Simulation summary

r2SCAN+rVV10 gives Br₄CsLiPb (P2₁/m) a m*h,b of 1.3 m₀, a hole effective mass at 5° from the a* axis of 2.4 m₀ and a m* of holes at 5° from the c-axis of 7.2 m₀.

r²SCAN predicts that Cr₂MgO₈Pb (P-3m1) has a main component Vzz of the EFG tensor at Pb of -29.1 ×10²¹ V/m², a ηQ(Pb) of 0.00, a main component Vzz of the EFG tensor at Mg of -0.52 ×10²¹ V/m², a ηQ(Mg) of 0.00, an absolute value of the nuclear quadrupole coupling constant of magnesium of 2.52 MHz and a highest zero-field quadrupole resonance frequency of the Mg nuclei of 0.755 MHz.

r²SCAN predicts that NiS₃U (Pnma) has a first-neighbor distance r(Ni–S) of 2.23 angstrom and a first-neighbor distance r(U–S) of 2.78 angstrom.

r2SCAN + SOC gives Cl₂S₂Th (C2/m) a SOC-induced valence-band spin splitting of 0.00 meV, a spin-splitting coefficient αVB of 0.00 eV Å, a conduction-band spin splitting Δc of 0.00 meV and a spin-splitting parameter α of the conduction band of 0.00 eV Å.

r2SCAN+U+rVV10 gives ClFeO₄W (P4/nmm) an average electron effective mass of 9.60 m₀.

r²SCAN gives AuCr4S8 (F-43m) a first-neighbor distance r(Cr–S) of 2.35 angstrom and a first-neighbor distance r(Au–S) of 2.38 angstrom.

r²SCAN gives Ni2Cu3Al3 (P-62m) an interband contribution to ε2 at 0.5 eV of 32, an interband contribution to ε2 at 0.75 eV of 20, an interband contribution to ε2 at 1 eV of 25, an interband contribution to ε2 at 1.25 eV of 21, an interband contribution to ε2 at 1.5 eV of 26 and an interband contribution to ε2 at 2 eV of 22.

r²SCAN predicts that AgAu₂Cu₅ (Pbam) has an E_f of 0.0 eV/atom.

r2SCAN + SOC gives Fr2AgF4 (Cmce) a m_orb(Ag) for M ∥ a of 0.054 μ_B and a m_orb(Ag) for M ∥ b of 0.103 μ_B.

r²SCAN gives AuBaIn₅ (P4/mmm) a spectral width of the indefinite-permittivity range of 0.00 eV and an average interband contribution to Im(ε) in the 800–2500 nm range of 50.

r2SCAN + SOC gives WO2Cl2 (Pmc21) a SOC-induced valence-band spin splitting of 0.00 meV, a conduction-band spin splitting Δc of 84 meV and a spin-splitting parameter α of the conduction band of 0.66 eV Å.

r2SCAN+U gives spinel cobalt manganite a net magnetization of 0.0 μB per atom. In the lab, CoMn2O4 (spinel) shows a saturation moment per atom of 0.014 μB (4 K).

r2SCAN+rVV10 predicts that La₅S₆ (C2/m) has an E_f of -2.4 eV/atom.

r²SCAN predicts that MgNiAl4 (Pmma) has a C44 of 52.6 GPa, a C55 of 58.1 GPa and a C66 of 77.7 GPa.

r²SCAN gives AlFeY (Imma) a net magnetization of 0.0 μB per atom. Measurements on AlFeY (MgZn2 type, P63/mmc) find a saturation moment per atom of 0.033 μB.

HSE06 gives C16H14N2O4Pb (C2/c) a theoretical band gap of 3.2 eV.

r²SCAN gives Cu8TeS5 (F-43m) a density of electronic states at εF of 0.29 per eV per atom.

r²SCAN predicts that U2PtCu3Si4 (P-4m2) has a Cu 3d electron count per atom (filled states) of 9.7, a normalized first moment of the occupied Cu 3d projected density of states about EF of -3.79 eV, a Si 3p electron count per atom (filled states) of 3.0 and a normalized first moment of the occupied Si 3p projected density of states about EF of -3.80 eV.

r²SCAN gives Ba₃O₉Ru₂Sr (C2/c) a ΔE to next VB (same spin) of 0.00 eV.

r²SCAN gives MnPt5Si (P4/mmm) a volume of 15 A^3/atom.

r²SCAN gives FHgIn (P4/nmm) a mean Bader effective charge QB of Hg of -0.13 e, a mean Bader effective charge QB of In of 0.96 e and a mean Bader effective charge QB of F of -0.83 e.

r2SCAN+U predicts that AlCrO₆Y₂ (P2₁/c) has a mean Cr spin moment together with the spin it induces in its surroundings of 3 μ_B.

r2SCAN+rVV10 gives Ge₂HgS₄ (I4/m) a mean Bader effective charge QB of Hg of 0.02 e, a mean Bader effective charge QB of Ge of 1.43 e and a mean Bader effective charge QB of S of -0.72 e.

r2SCAN+rVV10 predicts that CoNiTe₄ (C2/m) has a Te 5p electron count per atom (filled states) of 4.2 and a normalized first moment of the occupied Te 5p projected density of states about EF of -3.51 eV.